(001)-oriented KAl5Sb4Te2 surface (I-4m2, no. 119) / r2SCAN+rVV10 / surface energy 0.33 J/m2
(001)-oriented ScHfN2 surface (P4/nmm, no. 129) / the study of adsorption in HSE06+D4 (starting from r2SCAN's structures) / adsorption energy of H by HSE06+D4 -0.45 eV